DFT results

With HSE06+D3, we obtain for YBr3 in R-3, No. 148 a net moment of 0.00 μB per atom. Calculations on SnF2 in Pbcn with r2SCAN meta-GGA yield a net moment of 0.00 μB per atom. Calculations on MgInS2Br in R-3m, No. 166 with optB86b-vdW yield a net moment of 0.00 μB per atom. Calculations on ErMg3 in Pm-3m, No. 221 with DFT (PBEsol) (remark: 4f moments left out) yield a net moment of 0.00 μB per atom. Calculations on SrHSeBr in C2/m, No. 12 with optB86b-vdW yield a net moment of 0.00 μB per atom. Calculations on SrCdGeSe4 in Ama2 with r2SCAN+rVV10 yield a net moment of 0.00 μB per atom. With r2SCAN meta-GGA, we obtain for TlVO2(SeO3) in Pna2_1, No. 33 a net moment of 0.00 μB per atom. Calculations on BiInBr6 in R-3, No. 148 with r2SCAN+rVV10 yield a net moment of 0.00 μB per atom. Calculations on Cs2B4O7 in Fdd2, No. 43 with r2SCAN+rVV10 yield a net moment of 0.00 μB per atom. Calculations on BaZn2N2 in P-3m1 with r2SCAN meta-GGA yield a net moment of 0.00 μB per atom. With r2SCAN+rVV10, we obtain for MgBe2Cl6 in C2/c, No. 15 a net moment of 0.00 μB per atom. Calculations on ordered CaMg0.5Cd1.5 in P6_3/mmc, No. 194 with DFT (PBEsol) yield a net moment of 0.00 μB per atom. Calculations on Sn2O3 in Pmn2_1, No. 31 with r2SCAN+rVV10 yield a net moment of 0.00 μB per atom. With DFT (PBEsol), we obtain for PdAs in P63/mmc a net moment of 0.00 μB per atom. With r2SCAN meta-GGA, we obtain for LiRuAl2 in P4/mmm a net moment of 0.00 μB per atom. With r2SCAN meta-GGA, we obtain for C15 ZrFe2 in Fd-3m a net moment of 1.19 μB per atom. Experiment gives it a saturation moment per atom of 1.03 μB (MgCu2 type). Calculations on Sr2BiSbO6 in P2_1/c, No. 14 with r2SCAN meta-GGA yield a net moment of 0.00 μB per atom. Calculations on Tl2SeO3 in C2/m, No. 12 with r2SCAN+rVV10 yield a net moment of 0.00 μB per atom. Calculations on Li2HgCl2 in I4/mmm with r2SCAN+rVV10 yield a net moment of 0.00 μB per atom. Calculations on Rb2K2MgP2 in R-3m, No. 166 with r2SCAN+rVV10 yield a net moment of 0.00 μB per atom. Calculations on LiPd6ZnIn4 in P-3m1, No. 164 with r2SCAN meta-GGA yield a net moment of 0.00 μB per atom. Calculations on Ca3(PO4)2 in R-3, No. 148 with r2SCAN meta-GGA yield a net moment of 0.00 μB per atom. Calculations on Ag2Te in P2_1/c, No. 14 with HSE06 hybrid DFT yield a net moment of 0.00 μB per atom. Calculations on InBF4 in R3m, No. 160 with r2SCAN meta-GGA yield a net moment of 0.00 μB per atom. With r2SCAN+rVV10, we obtain for Na2Sr2N in P-3m1, No. 164 a net moment of 0.00 μB per atom. Calculations on Lu3Al2F15 in P2/c, No. 13 with r2SCAN meta-GGA yield a net moment of 0.00 μB per atom. Calculations on NaBeBO3 in P6_3/m, No. 176 with r2SCAN meta-GGA yield a net moment of 0.00 μB per atom. With r2SCAN meta-GGA, we obtain for NaNb3Au2 in P4/mmm a net moment of 0.00 μB per atom. Calculations on Cs2AgBiBr6 in I4/m with r2SCAN+rVV10 yield a net moment of 0.00 μB per atom. With r2SCAN+U, we obtain for Li2Ni2TiO5 in P-1, No. 2 (remark: the magnetic order is undecided) a net moment of 0.20 μB per atom. Calculations on BeAlF5 in P321, No. 150 with r2SCAN+rVV10 yield a net moment of 0.00 μB per atom. With r2SCAN meta-GGA, we obtain for β-Si3N4 a net moment of 0.00 μB per atom.